Formula; Case; Method; Remark; Result
slab model of the monoclinic Hf0.5Zr0.5O2 (011) surface (P21/c, free-standing, 7 cation layers); alternately stacked hafnium and zirconium planes, uncoated; r2SCAN+rVV10; not checked against measurements; "γ_surf (mean of both faces) 2.03 J/m2; total energy relative to the bulk m-phase (P21/c) 681.7 meV per cation; magnitude of the vacuum-level step across the film 0.40 eV"
freestanding (111)-oriented HfO2 thin film 4 cation layers thick, cut from the ferroelectric orthorhombic Pca2_1 phase; polar axis [001], coverage of 4 H2O per 45 Å² on each face, with 1 H⁺ per 45 Å² shifted from the positive face to the negative face; LDA on r2SCAN+rVV10 geometries; not checked against measurements; "γ_surf (mean of both faces, relative to the crystal and free H2O at 0 K) -0.74 J/m2; total energy referenced to the bulk monoclinic (P21/c) crystal and isolated H2O molecules at T = 0 K -211.8 meV per cation; parent bulk phase energy with the monoclinic (P21/c) bulk set to zero 48.6 meV per cation; H2O uptake energy per cell with respect to the clean slab (negative values favor uptake) -13.319 eV"